Computed values

- cubic Au3Cu [Pm-3m, no. 221], -1% uniaxial strain along [001]: DFT-r2SCAN frequency of the lowest Γ-point optical mode (negative values denote imaginary frequencies) 79.24 cm⁻¹
- TcO3 [Pm-3m]: PET-MAD-S 1.6 (machine-learned potential) modulus of rigidity (Hill average) 126.9 GPa, Hill Young's modulus EH 320.8 GPa, C11 566.4 GPa, C12 56.76 GPa, C44 76.33 GPa, Poisson's ratio (Hill) 0.264
- rhombohedral CdMnAsCl [R3m, no. 160]: PET-OMat-S (machine-learned potential) (remark: not the ground state; without LO-TO splitting) top zone-centre optical mode 240 cm⁻¹
- orthorhombic SrHgPI [Pmm2, no. 25]: DFT-PBE volume 35.6 Å³/atom
- rhombohedral AsPSeTe2 [R3m, no. 160]: DFT (LDA) calculated smallest direct gap 0.246 eV
- hexagonal Zr2S3Se [P-6m2, no. 187]: PBE+D3(BJ) formation enthalpy -1.41 eV atom⁻¹
- MgHgSe2 [P3m1]: vdW-DF2 modulus of rigidity (Hill average) 12.40 GPa, Hill Young's modulus EH 33.59 GPa, C11 55.74 GPa, C12 31.83 GPa, C13 25.67 GPa
- GaSbSe3, atomically thin sheet, +3% biaxial strain in its plane: DFT-PBE mean nearest-neighbor separation 2.727 Å, vertical distance between the top and bottom atoms 8.087 Å, d_min(Se–first shell) 2.655 Å, longest Se–neighbour distance in the first coordination sphere 2.959 Å